The (110) surface of BaCa4Zn (space group P4/mmm) (10.8 Å film) was studied in HSE06, where its calculated E_gap equals 0.00 eV. Within HSE06, the Ca5S4Se(100) surface (space group #12) (t_film = 11.6 Å) is found to have a calculated direct band gap of 1.742 eV. Within r²SCAN, the (010) surface of Nb2Te3 (space group P21/m) (7.2 Å film) is found to have a work function φ of 4.97 eV. Within HSE06+D3(BJ), a two-dimensional structure of AuF2 (space group #64) (2-layer stack) (remark: doubtful: the k-mesh, or the interpolation on it, may be too coarse) is found to have a DOS within ~0.2 eV of EF of 0.258 states/eV per atom. A two-dimensional structure of CaGe2As2 (space group #166) (1 monolayer) was studied in MS-PBEl, where its conduction band minimum below the vacuum level equals 3.57 eV. Within mBEEF, an In atom occupying a Mn lattice site in Y2MnSe4 (space group #141) (1 out of 4) (remark: doubtful: the moment doesn't fit the electron count, so bands are partly filled on this k-mesh) is found to have a net magnetic moment of the simulation cell (spin only) of 14.89 μ_B and a maximum site-projected spin moment of 4.479 μ_B. Within HSE06, the Co3Al4(11-20) surface (space group #160) (t_film = 4.1 Å) is found to have a calculated E_gap of 0.00 eV. A W atom occupying a Zr lattice site in ZrTiSe4 (space group #10) (1 out of 4) was studied in r2SCAN+rVV10, where its DOS within ~0.4 eV of EF equals 0.393 states/eV per atom. Within r²SCAN, a neutral Y interstitial in Y3InN2 (space group P63/mmc) (36-atom cell) is found to have a DOS within ~0.4 eV of EF of 0.292 states/eV per atom. A S atom occupying a N lattice site (site 1 of 3) in SrMg2CrN4 (space group #31) (1 out of 16) was studied in HSE06, where its substitutional energy equals -1.11 eV. the Ta2Se3(010) surface (space group #11) (t_film = 8.4 Å) was studied in PBEsol, where its DOS within ~0.2 eV of EF equals 0.486 states/eV per atom. A (110)-oriented slab of PdNi4 (slab thickness ca. 8 Å, Miller indices {210} in the underlying cubic lattice, Pt substitution at the outermost Ni positions) was studied in PBEsol, where its net spin moment equals 0.58 Bohr magnetons per atom. Within HSE06, Al substituting for Cd in CuCd2GaTe4 (space group I-42m) (1 in 8) is found to have a calculated max. energy gap near EF of 1.197 eV and a calculated highest occupied to lowest unoccupied eigenvalue gap of 0.000 eV. Within r2SCAN+rVV10, the neutral Hf vacancy (next to 6 Se) in Hf2Se3Te (space group #8) (36-atom simulation cell) is found to have a calculated max. energy gap near EF of 0.338 eV and a calculated highest occupied to lowest unoccupied eigenvalue gap of 0.000 eV. Within PBEsol, the Ca2LaIr(100) surface (space group #62) (t_film = 7.5 Å) is found to have a work function φ of 2.65 eV. Within r²SCAN, the CoPdNi3(11-20) surface (space group #160) (t_film = 3.8 Å) (remark: doubtful) is found to have a spin polarization near the Fermi level of -70.07 %. ZrTiSe6 (space group #2) was studied in GFN1-xTB (tight binding) (remark: doubtful: it includes the strain energy of another functional's geometry), where its mixing energy relative to ZrSe3 and TiSe3 in the P21/m structure equals -24.34 meV/atom. A Pt atom occupying a Ti lattice site (site 1 of 2) in BaTiO3 (space group #20) (1 out of 6) was studied in HSE06, where its calculated max. energy gap near EF equals 3.319 eV and its calculated highest occupied to lowest unoccupied eigenvalue gap equals 3.319 eV. In experiments on undoped BaTiO3 (P4mm), the band gap is 3.1 eV (single crystal). Within r2SCAN+SOC, the (100) surface of MgTiIrPt (space group I-4m2) (8.3 Å film) is found to have a DOS within ~0.2 eV of EF of 0.690 states/eV per atom. Within v2-sregTM, the TaIrSi(110) surface (space group #62) (t_film = 6.5 Å) is found to have a work function φ of 4.55 eV. A neutral P interstitial in B4PAsSb2 (space group #25) (64-atom simulation cell) was studied in LDA (remark: doubtful), where its net magnetic moment of the simulation cell (spin only) equals 0.484 μ_B and its maximum site-projected spin moment equals 0.108 μ_B. Within HSE06, SrMg2InGe (space group I4mm) is found to have a DOS within ~0.4 eV of EF of 0.225 states/eV per atom. The (11-20) surface of Fe5Ge (space group P-3m1) (6.0 Å film) was studied in SOGGA (remark: doubtful: it includes the strain energy of another functional's geometry), where its surface energy σ equals 2.59 J/m². Within PBEsol, Hf9TiIn2 (space group #123) is found to have a DOS within ~0.4 eV of EF of 1.051 states/eV per atom.